First-principles data

Crystal & Method & Remark & Formation energy (against Al(s), CH4(g), HCl(g) and H2(g)) [eV] \\
\hline
Al(CH$_{3}$)Cl(ads) on RuAl(110) with Al/Ru termination & optB88-vdW//rev-vdW-DF2 & the same calculation in rev-vdW-DF2 missed its lab check & -2.41 \\